Simulation summary

At the DFT (r2SCAN) level, a Ta–N defect pair (Ta_Hf–N_O) in monoclinic HfO₂ (charge 0, on the O site with 4 Hf at 2.14 to 2.25 Å, atom: N with 1 Ta at 1.97 Å, 3 Hf at 2.17 to 2.25 Å and 1 O at 2.56 Å, part of the defect) shows a ground-state Bader charge of N of -1.62 e.
At the DFT (r2SCAN) level, an O atom (bonded to 4 In; 3.16 Å from the defect) at interstitial H (charge -1; as a hydroxyl; nearest metals Zn at 2.4 Å, Zn at 2.6 Å, In at 2.7 Å, In at 2.8 Å and In at 2.8 Å) in amorphous In-Zn oxide (In:Zn = 2:1) (remark: not checked against measurements; a learned potential made the glass; it may ionize in a larger cell; metals trap two of the electrons, and in HSE06 such forms are almost never as stable as charge +1; without the cell's charged background, about 0.2 eV higher per unit of positive charge; with the core hole its sign may differ) shows an initial-state contribution to the O 1s binding energy shift from the average over O atoms in the defect-free film of 0.60 eV and an initial-state O 1s core-level shift (CLS) from the same atom's binding energy in the pristine structure of 0.03 eV.
At the r²SCAN+rVV10 level, a N monomer on Nb(110) (remark: not checked against measurements) shows a ΔE_ads from the free atom (negative = exothermic) of -7.718 eV.
At the r²SCAN on HSE06 geometries level, a vacancy–Na defect pair (v_Mg–Na_Mg) in MgO in Fm-3m (charge 0, spin 3/2, about Cs symmetry, nucleus: O with 6 Mg at 2.09 to 2.16 Å, 2.77 Å from the atom with the most spin) (remark: in a test radical the isotropic part was over 25% off the all-electron value) shows an isotropic hyperfine interaction with the oxygen-17 nucleus of -4.53 MHz and a ¹⁷O anisotropic hfi parameter (A∥ − a)/2 of -4.88 MHz.
According to DFT (PBEsol), the band of the S-H stretch of weakly hydrogen-bonded SH2 bonded to Zn (the lower in wavenumber of 2 such; one mode per cell) at the reacting site before the step S-H* + MoO2Cl2 → S-MoO2Cl* + HCl on zinc-blende ZnS(110) with 1 ML of H₂S (one per surface Zn), one-third dissociated into SH and H (A_cell = 1.2 nm²) has a mean internuclear distance r of the bonds taking part in the stretch of 1.393 Å.
According to r²SCAN on r²SCAN+rVV10 geometries, a C atom (bonded to 3 H and C; one of 2 alike) of intact adsorbed SiH3(NEt2) on bare Mo(110) (coverage 0.89 per nm²) (remark: at best metastable, as a reacted form is lower) has a Bader charge on C in the ground state of -0.02 e and a difference between the highest and lowest initial-state C 1s shifts of like atoms of 0.15 eV.
According to BEEF-vdW on rev-vdW-DF2 geometries, an ordered monolayer of the phosphonic acid C6H7O3P (R-PO(OH)2 → RPO3H* + H*, R = phenyl, H* on a surface anion) on bare hexagonal La2O3(0001) (3.74 molecules per nm², 2 per cell) (remark: not checked against measurements; protons moved, so the layer isn't quite the equation's product; includes a rearrangement of the surface) has a ΔE_rxn per molecule (vs uncoated surface + gas, negative if favourable) of -3.17 eV.
At the ωB97M-V without VV10//ωB97X-D3(BJ) level, gaseous MoCl5(thf) (name: pentachloro(tetrahydrofuran)molybdenum) shows a net dipole moment of 6.17 D.
According to HSE06 ΔSCF on r²SCAN geometries, Al on Si's site next to P on Si's site in HfSiO4 in I41/amd (charge 0, atom: P with 4 O at 1.54 to 1.55 Å, part of the defect) (remark: such values missed their lab check, which had only other elements) has a P 2p core-level binding energy shift relative to substitutional P on the Si site in charge state +1 of -0.30 eV.
At the PBE0-D3(BJ)/SMD//B3LYP-D4 level, the wet-etch step in which H₃PO₄ in water breaks the Si-O bond of the SiO₂ cluster model Si(OSiH₃)(OH)₂-OSiH₃ (explicit solvation by 6 further H2O, 1 mol dm⁻³ etchant, by an associative mechanism) (remark: this method missed its lab check; the change with temperature is unreliable) shows a log10(k_Eyring/s⁻¹) per bond at 80 °C with 1 mol/L etchant of 0.6 and a log10(k_Eyring/s⁻¹) per bond at 160 °C with 1 mol/L etchant of 0.7.
At the LAK ΔSCF on r²SCAN geometries level, a Ga atom (with a share of the trapped electrons; neighbours O at 1.91, 1.96 and 1.99 Å; nearest metal Zn at 2.46 Å; 1.59 Å from the defect) at an O vacancy (charge 0; the missing O was bonded to 2 Ga and 1 Zn; nearest metals Ga at 1.6 Å, Zn at 1.8 Å, Ga at 2.3 Å, Ga at 2.5 Å and Zn at 3.4 Å) in amorphous Ga-Zn oxide (Ga:Zn = 2:1) (remark: not checked against measurements; a learned potential made the glass) shows a Ga 2p core-level shift (CLS) from the mean Ga binding energy in the pristine film of -0.66 eV.
According to r²SCAN+rVV10, Hf₀.₅Zr₀.₅O₂ in the tetragonal P42/nmc structure with Ga replacing 12.5% of the cations, charge-balanced by vacancies on 3.12% of the O sites (film constrained in plane to the (001) net of the polar phase, biaxially strained by 0%, own lowest-energy orientation, alloy modeled by one Hf₁₄Zr₁₄Ga₄O₆₂ SQS) (remark: this method missed its lab check; the tetragonal cell is distorted, and is tetragonal only on average) has a total energy difference with respect to the Pca2_1 ferroelectric film of -20.8 meV per formula unit.